Simulation summary

an O vacancy with added N near the interface of amorphous Al2O3 on amorphous InGa3Zn2O8, 1.1 Å into the amorphous InGa3Zn2O8 from interface 1 by HSE06 (remark: one site in one model; this method missed its lab check) -> Fermi contact coupling of 14N at the atom carrying the most spin, charge state +2 32.3 MHz
hydrogen interstitial near the interface of nitrided SiO2 on polar 4H-SiC surfaces, 1.9 Å into the a-SiO2 film from interface 1 (Si-polar 4H-SiC(0001) in contact with nitrided SiO2), 1-fold N-coordinated at charge +1, 1-fold Si-coordinated at charge -1 by HSE06 (remark: one site in one model; this method missed its lab check) -> Fermi contact coupling of 14N at the atom carrying the most spin, charge state 0 65.1 MHz